SrIr4B4(100) surface [No. 86] by r2SCAN => electron work function 3.10 eV
Sr6Nb7O21 [No. 148] by r2SCAN => mass per unit volume 5.54 g cm⁻³, energy relative to the most stable decomposition products 4 meV per atom, atomisation energy per atom 6.52 eV per atom, DOS at the Fermi level 0.22 per eV per atom
Sc4SbTe3 [No. 139] by r2SCAN+rVV10 => bulk modulus 70 GPa
Ni5Al3 [No. 65] by r2SCAN+DMFT at 600 K with a fixed double counting, paramagnetic => paramagnetic DMFT band gap 0.0 eV, DMFT mass enhancement 1.26, Sommerfeld parameter γ per f.u. in dynamical mean-field theory (DMFT) 10.1 mJ/(mol K²), largest instantaneous local magnetic moment along one axis from DMFT 0.96 Bohr magnetons, maximum persistent local magnetic moment along one axis in the paramagnetic state (DMFT) 0.06 Bohr magnetons
Ti5CuSb3 [No. 193] by r2SCAN => mass per unit volume 7.05 g cm⁻³, energy relative to the most stable decomposition products -33 meV per atom, atomisation energy per atom 4.43 eV per atom, DOS at the Fermi level 0.53 per eV per atom
Zr5Co4Ni [P4/mmm] by r2SCAN => G-modulus 57 GPa, Young modulus 149 GPa
SrPt2 [No. 227], compare: elements by RPBE => volume V from the Hammer–Hansen–Nørskov functional (RPBE) 20.95 Å³/atom, ΔE_f (RPBE) -0.828 eV per atom
BaPd2P2 [No. 123] by r2SCAN => net magnetization 0.00 μB/atom
Ca5Sb3O [I4/mcm] by r2SCAN => mass per unit volume 3.95 g cm⁻³, energy relative to the most stable decomposition products 32 meV per atom, atomisation energy per atom 3.98 eV per atom, DOS at the Fermi level 0.33 per eV per atom
Bi3VO7 [P-1] by r2SCAN => bulk modulus 36 GPa
Sr3Al3N5(10-1) surface [No. 2] by r2SCAN => surface energy 0.94 J m-2
tetragonal WO3 [No. 129] by r2SCAN => formation energy from the elements -2.31 eV per atom; vs expt.: WO3 (P21/c): formation enthalpy = -201.45 kcal/mol (298 K, yellow form)